amorphous In-Ga-Zn-O (In:Ga:Zn = 2:1:1), O atom (bonded to 3 In and 1 Ga at 1.94 to 2.27 Å), quenched sample no. 6, free of defects / r²SCAN (remark: such values missed their lab check; a learned potential made the glass) / ¹⁷O C_Q -2.36 MHz / electric-field-gradient (EFG) asymmetry η 0.64